crystal & space group & system & functional & result \\
\hline
α-gallium nitride & - & Al-N pair (Al$_\text{Ga}$–N$_\text{i}$), charge 0, C1 symmetry, atom: the defect's Al, with 5 N as neighbours & DFT (r2SCAN) & Einstein wavenumber ν̃_E in the stiffest direction with the remaining atoms held fixed 511 cm^-1; single-atom vibrational frequency along the axis of intermediate stiffness with all other atoms frozen 476 cm^-1; lowest vibrational wavenumber from the single-atom partial Hessian (all other atoms frozen) 393 cm^-1 \\
4H-silicon carbide & - & Si-Ti pair (Si$_\text{C}$–Ti$_\text{Si}$), 4H polytype, charge 0, C3v symmetry, atom: the defect's Si, with 3 Si and 1 Ti as neighbours & DFT (r2SCAN) & Einstein wavenumber ν̃_E in the stiffest direction with the remaining atoms held fixed 475 cm^-1; single-atom vibrational frequency along the axis of intermediate stiffness with all other atoms frozen 473 cm^-1; lowest vibrational wavenumber from the single-atom partial Hessian (all other atoms frozen) 471 cm^-1 \\
boron nitride (BN) & F$\bar{4}$3m, cubic & C-vacancy pair (C$_\text{N}$–Vac$_\text{N}$), charge +1, Cs symmetry, atom: the defect's C, with 4 B as neighbours & DFT (r2SCAN) & Einstein wavenumber ν̃_E in the stiffest direction with the remaining atoms held fixed 1087 cm^-1; single-atom vibrational frequency along the axis of intermediate stiffness with all other atoms frozen 1021 cm^-1; lowest vibrational wavenumber from the single-atom partial Hessian (all other atoms frozen) 839 cm^-1 \\
monoclinic gallium oxide & - & O-site Cl (Cl$_\text{O}$), charge +1, at a 3-fold site of O, Cs symmetry, atom: the defect's Cl, with 3 Ga and 2 O as neighbours & PBEsol at r2SCAN's lattice & Einstein wavenumber ν̃_E in the stiffest direction with the remaining atoms held fixed 330 cm^-1 \\
wurtzite AlN & P63mc & Be on Al's site next to Zr on Al's site, charge +1, C1 symmetry, atom: the defect's Be, with 3 N as neighbours & HSE06 at r2SCAN's lattice & Einstein wavenumber ν̃_E in the stiffest direction with the remaining atoms held fixed 705 cm^-1 \\
HfO2 & Pca21 & C on O's site next to C on O's site, charge +2, at a 4-fold site of O, C1 symmetry, atom: the other of the defect's two C, with 1 C and 4 Hf as neighbours & DFT (r2SCAN) & Einstein wavenumber ν̃_E in the stiffest direction with the remaining atoms held fixed 1323 cm^-1; single-atom vibrational frequency along the axis of intermediate stiffness with all other atoms frozen 616 cm^-1; lowest vibrational wavenumber from the single-atom partial Hessian (all other atoms frozen) 333 cm^-1 \\
cubic diamond (carbon) & - & S-S pair (S$_\text{C}$–S$_\text{C}$), charge -2, Cs symmetry, atom: the defect's S, with 7 C and 1 S as neighbours & PBEsol at r2SCAN's lattice & highest single-atom vibrational wavenumber in a 96-site cell with one k-point and all other atoms frozen 770 cm^-1 \\